{"formula": "HfGeO4", "sg": "I-4m2", "xc": "DFT (r2SCAN)", "maximum zone-centre phonon frequency ω_max of the modelled cell [cm^-1]": 860.0}
{"formula": "Zn₃Ag₅Al₄", "sg": "Cm", "xc": "DFT-PBEsol", "E_f [eV per atom]": -0.08}
{"formula": "HfTi2V6Mn3", "sg": "Immm", "case": "-1.2% biaxial strain in the (001) plane", "xc": "DFT-PBEsol", "calculated energy gap [eV]": 0.00}
{"formula": "MgCuNiAl", "sg": "F-43m", "xc": "DFT (LDA)", "E_f [eV per atom]": -0.32}